1. Hg₄PbSe₄Te (Imm2, No. 44): HSEsol calculated electronic band gap 0.40 eV
2. Al₂Co₄ScTi (P4/mmm, No. 123): MACE-MPA-0 (machine-learned potential) lowest zone-centre optic mode frequency (negative when imaginary) 179.8 cm^-1